Computed values

Rb2LaBrF4 (space group P4/mmm, No. 123) by r2SCAN+D3 => density 4.44 g/cm³, energy above competing phases 8 meV/atom